Simulation summary

LAK on r²SCAN geometries run on low-density amorphous InGaZnO4 (4.75 g/cm³), Zn atom (bonded to 3 O; to 4 O without the defect; 3.36 Å from the defect) at interstitial H (charge -1; as a hydroxyl; nearest metals Ga at 2.4 Å, Zn at 2.6 Å, In at 2.8 Å, Zn at 3.3 Å and Zn at 3.4 Å) (remark: such values missed their lab check; a learned potential made the glass; metals trap two of the electrons, and in HSE06 such forms are almost never as stable as charge +1; includes a lasting rearrangement of the glass) finished: quadrupole coupling C_Q of ⁶⁷Zn = 48.5 MHz